Formula	Case	Theory	Remark	Photon energy of the 5th of 5 absorption maxima at the oxygen K edge [eV]
amorphous In-Ga-Zn oxide (In:Ga:Zn = 1:3:6)	O atom (neighbours Ga at 1.86 Å (which has 4 O), Ga at 1.86 Å (4 O), Zn at 2.06 Å (4 O); 2.3 Å from the defect) at an O vacancy (charge +2; the missing O was bonded to 1 In, 1 Ga and 1 Zn; nearest metals Ga at 2.3 Å, Zn at 2.4 Å, In at 2.5 Å, Ga at 2.7 Å and Zn at 3.2 Å), 1 eV broadening, energy scale calibrated to ZnO's measured peak	r2SCAN with half a core hole	such values missed their lab check; a learned potential made the glass	547.0